First-principles data

Within WC, VCrMnGe [F-43m] (remark: doubtful: differences from other cells or methods may come from unequal k-meshes, smearings or other settings) is found to have a net spin moment of 0.46 μB per atom.

Within mTASK, C<sub>10</sub>H<sub>10</sub>FeN<sub>4</sub>O<sub>10</sub> [P-1] is found to have a net spin moment of 0.11 μB per atom.

Within r2SCAN+rVV10, FeIrPtGa [F-43m] is found to have a net spin moment of 0.92 μB per atom.

Within PBEsol, Fe<sub>2</sub>Pt [C2/m] (under 6 GPa pressure) is found to have a net spin moment of 1.87 μB per atom.

Within SCAN+rVV10, Fe<sub>2</sub>B<sub>3</sub> [Cmcm] is found to have a net spin moment of 0.78 μB per atom.

RuCuAl [Imma] was studied in r²SCAN, where its net spin moment equals 0.28 μB per atom.

Co<sub>4</sub>PdNi [P-6m2] was studied in r²SCAN, where its net spin moment equals 1.41 μB per atom.

Within PBEsol+SOC, RhCo<sub>2</sub>Pt<sub>2</sub> [C2/m] is found to have a net spin moment of 0.97 μB per atom.

Within TPSS, VTi<sub>3</sub>S<sub>4</sub>Te<sub>4</sub> [P3m1] is found to have a net spin moment of 0.08 μB per atom.

Am [I4/mmm] was studied in PBEsol, where its net spin moment equals 0.00 μB per atom.

C<sub>12</sub>H<sub>11</sub>Cl<sub>3</sub>CoN<sub>6</sub> [P-1] (under 1 GPa pressure) was studied in r2SCAN+SOC, where its net spin moment equals 0.09 μB per atom.

HfTiRhAg<sub>3</sub> [P4mm] was studied in LDA, where its net spin moment equals 0.07 μB per atom.

CrPt<sub>4</sub>NiP [P4/mmm] was studied in PBEsol, where its net spin moment equals 0.44 μB per atom.

Within HSE06, Y<sub>2</sub>CoPt [P4/mmm] is found to have a net spin moment of 0.16 μB per atom.

Mn<sub>6</sub>Ge<sub>2</sub>P [P-62m] (FM) was studied in LDA, where its net spin moment equals 1.03 μB per atom.

Within HSE06, CaPuO<sub>4</sub> [R-3m] is found to have a net spin moment of 0.33 μB per atom.

Within r²SCAN, SrVMnP<sub>2</sub> [I-4m2] (remark: doubtful) is found to have a net spin moment of 0.40 μB per atom.

Within PBEsol, Fe2Pt2Ni3 [Cmmm] is found to have a net spin moment of 1.11 μB per atom.

Within PBEsol, SrIr2O6 [P-31m] (+2.25% uniaxial strain along [0001]) is found to have a net spin moment of 0.18 μB per atom.

Fe<sub>6</sub>AlSn [P4/mmm] was studied in WC, where its net spin moment equals 1.48 μB per atom.

Within LDA, PuPt3 [P4/mmm] (remark: not the ground state) is found to have a net spin moment of 0.00 μB per atom.

CrPt<sub>2</sub>In [P4/mmm] was studied in HSE06 (remark: doubtful: the run may have ended in a false, metastable or unconverged electronic or spin state), where its net spin moment equals 0.02 μB per atom.

UPdSn [P6<sub>3</sub>/mmc] was studied in optB86b-vdW, where its net spin moment equals 0.92 μB per atom.

VNi2Si3 [I-42d] was studied in r²SCAN, where its net spin moment equals 0.17 μB per atom.